Computed values

Q: What does DFT-PBEsol give for MgCd₃Se₂Te₂ (Cm, #8)?
A: The mean electron effective mass is 0.08 electron masses.